DFT results

## Ag₃Sb₄Te₈(011̄2) slab (No. 166)
r2SCAN+rVV10 results
specific surface energy: 0.4 J/m²

## cerium oxytelluride (Ce₂O₂Te) (No. 139), (001) slab
r2SCAN results
specific surface energy: 0.7 J/m²

## RhSi₁₅C₁₆(010) slab (No. 8)
r2SCAN results
specific surface energy: 2.5 J/m²

## Ce₅Si₃(0001) slab (No. 193)
r2SCAN results
specific surface energy: 0.9 J/m²